Calculated properties

We ran rev-vdW-DF2 on Rh(cyclo[CCH2CH2CHCHCH2CH2CH]) on O-precovered Rh(211), O coverage 15.0 nm⁻² (1.07 nm² cell) (remark: this method missed its lab check on clean surfaces; the surface itself rearranges; the search may have missed a lower arrangement of the layer; the clean surface was searched harder than the layer) and found that its change in adsorption energy relative to the clean surface (positive = weaker binding) is 1.53 eV.
We ran optB88-vdW//rev-vdW-DF2 on NiCp(NO) adsorbed on Ni-terminated δ-Ni2Si(100) (axes b < a < c) precovered with 5.7 CH3 per nm² (1.05 nm² cell) (remark: the same calculation in rev-vdW-DF2 missed its lab check on clean surfaces; the layer rearranges into a higher form than its reference, and a lower one may exist; an adsorbate's ring lies on the surface, and has nearly left its metal; it binds differently on the clean surface) and found that its change in adsorption energy relative to the clean surface (positive = weaker binding) is 1.14 eV.
We ran rev-vdW-DF2 on EtCp adsorbed on Ni/Si-terminated NiSi(111) precovered with 1.9 (EtCp) per nm² (1.54 nm² cell) (remark: this method missed its lab check on clean surfaces; the clean surface's cell may differ in width) and found that its change in adsorption energy relative to the clean surface (positive = weaker binding) is 0.17 eV.
We ran RPBE//rev-vdW-DF2 on Ru(tmm)(CO)3 adsorbed on Ru(10-15) precovered with 2.4 tmm per nm² (1.69 nm² cell, tmm: trimethylenemethane) (remark: the same calculation in rev-vdW-DF2 missed its lab check on clean surfaces; a ligand is bound by another atom than usual; it may split as it lands) and found that its change in adsorption energy relative to the clean surface (positive = weaker binding) is 3.22 eV.
We ran RPBE//rev-vdW-DF2 on CH3CH2OH* on Cl-precovered Mo(110), 8.9 Cl nm⁻² (1.12 nm² cell) (remark: the same calculation in rev-vdW-DF2 missed its lab check on clean surfaces; it binds differently on the clean surface) and found that its change in adsorption energy relative to the clean surface (positive = weaker binding) is 0.33 eV.
When TaF5 adsorbed on an aluminum-terminated Al3Ta(110) slab precovered with 15.1 fluorine atoms per nm² (1.4 nm² cell) is calculated with optB88-vdW//rev-vdW-DF2 (remark: the same calculation in rev-vdW-DF2 missed its lab check on clean surfaces; the surface itself rearranges; the layer rearranges into a lower form than its reference; an adsorbed state may be short-lived; the layer has a lower arrangement that the search missed; the search may have missed a lower arrangement of the layer; may include a further rebuilding of the surface; it binds differently on the clean surface), the change in adsorption energy relative to the clean surface (positive = weaker binding) is 1.91 eV.
When SiH3Cl* on CsCl-structured RuSi(110), Ru/Si-terminated, precovered with 14.4 Si nm⁻² (0.97 nm² cell) is calculated with rev-vdW-DF2 (remark: this method missed its lab check on clean surfaces; an adsorbed state may be short-lived; it may split as it lands; it binds differently on the clean surface), the change in adsorption energy relative to the clean surface (positive = weaker binding) is 1.37 eV.
When atomic Cl adsorbed on Si-terminated CoSi2(111) precovered with 0.7 iPr-dad per nm² (1.49 nm² cell, iPr-dad: 1,4-diisopropyl-1,4-diazabutadiene) is calculated with r2SCAN+rVV10//rev-vdW-DF2 (remark: the same calculation in rev-vdW-DF2 missed its lab check on clean surfaces; the clean surface's cell may differ in width), the change in adsorption energy relative to the clean surface (positive = weaker binding) is 0.02 eV.